DFT results

Compound	Space group	System	Theory	Remark	Result
tetragonal sodium copper selenide (NaCuSe)	P4/nmm, tetragonal	-	r2SCAN meta-GGA	-	rms displacement along one axis at 298 K (Na) 0.137 Å; rms displacement along one axis at 298 K (Cu) 0.189 Å; rms displacement along one axis at 298 K (Se) 0.119 Å
trigonal BaZnS$_2$O$_8$	P$\bar{3}$, trigonal	-	r2SCAN meta-GGA	-	rms displacement at 298 K (Ba, c) 0.093 Å; rms displacement at 298 K (Ba, perpendicular to c) 0.096 Å; rms displacement at 298 K (Zn, c) 0.085 Å; rms displacement at 298 K (Zn, perpendicular to c) 0.094 Å; rms displacement at 298 K (S, c) 0.089 Å; rms displacement at 298 K (S, perpendicular to c) 0.077 Å
SrGeSe2	Pmc21	at 600 K	r²SCAN+rVV10	-	lattice thermal conductivity within one 100 nm grain (a) 1.4 W/(m K); lattice thermal conductivity within one 100 nm grain (b) 1.1 W/(m K); lattice thermal conductivity within one 100 nm grain (c) 0.71 W/(m K)
Sr2YMn3O8	P4/mmm, tetragonal	-	r²SCAN+U	-	mean on site force constant (Sr) 95 N/m; mean on site force constant (Y) 174 N/m; mean on site force constant (Mn) 314 N/m; mean on site force constant (O) 144 N/m
tetragonal chromium titanium niobium oxide (CrTiNbO$_6$)	P4$_2$nm, tetragonal	-	r²SCAN+U	-	percent change of axes for 1 percent of volume (a) 0.39; percent change of axes for 1 percent of volume (c) 0.21
hexagonal rubidium scandium oxide (RbScO$_2$)	P6$_3$/mmc, hexagonal	at 300 K	r2SCAN meta-GGA	-	lattice thermal conductivity (a) 9.9 W/(m K); lattice thermal conductivity (b) 9.9 W/(m K); lattice thermal conductivity (c) 7.0 W/(m K)
trigonal strontium silver palladium fluoride (SrAgPdF$_6$)	P$\bar{3}$1c, trigonal	-	r2SCAN meta-GGA	has imaginary modes; may be too low, without LO-TO splitting	highest phonon frequency 448 cm-1
rhombohedral KCdN$_3$O$_6$	R3, rhombohedral	-	r2SCAN meta-GGA	signs depend on the cell's orientation	electrons' part of the Pockels coefficient (r33) 4.15 pm/V; electrons' part of the Pockels coefficient (r13) 1.60 pm/V; electrons' part of the Pockels coefficient (r51) 1.60 pm/V; electrons' part of the Pockels coefficient (r41) 0.00 pm/V; electrons' part of the Pockels coefficient (r22) 0.15 pm/V; electrons' part of the Pockels coefficient (r11) -0.12 pm/V